{"compound": "monoclinic CdC5ONH5Cl2", "space_group": "C2/c, #15", "system": "electrons", "method": "r2SCAN + SOC", "Seebeck coefficient at 900 K (doping 1e+18 per cm³) [μV/K]": -751, "Seebeck coefficient at 900 K (doping 1e+19 per cm³) [μV/K]": -552, "Seebeck coefficient at 900 K (doping 1e+20 per cm³) [μV/K]": -353, "Seebeck coefficient at 900 K (doping 1e+21 per cm³) [μV/K]": -145}
{"compound": "tetragonal Ba2ZnF6", "space_group": "I4/mmm, #139", "system": "holes", "method": "HSE06 + SOC", "Seebeck coefficient at 900 K (doping 1e+18 per cm³) [μV/K]": 847, "Seebeck coefficient at 900 K (doping 1e+19 per cm³) [μV/K]": 648, "Seebeck coefficient at 900 K (doping 1e+20 per cm³) [μV/K]": 450, "Seebeck coefficient at 900 K (doping 1e+21 per cm³) [μV/K]": 248}
{"compound": "monoclinic sodium orthoborate", "space_group": "P21/c, #14", "system": "electrons", "method": "HSE06 + SOC", "Seebeck coefficient at 900 K (doping 1e+18 per cm³) [μV/K]": -551, "Seebeck coefficient at 900 K (doping 1e+19 per cm³) [μV/K]": -354, "Seebeck coefficient at 900 K (doping 1e+20 per cm³) [μV/K]": -170}
{"compound": "rhombohedral CaGa2SnO6", "space_group": "R-3, #148", "system": "electrons", "method": "r2SCAN + SOC", "Seebeck coefficient at 900 K (doping 1e+18 per cm³) [μV/K]": -509, "Seebeck coefficient at 900 K (doping 1e+19 per cm³) [μV/K]": -313, "Seebeck coefficient at 900 K (doping 1e+20 per cm³) [μV/K]": -136}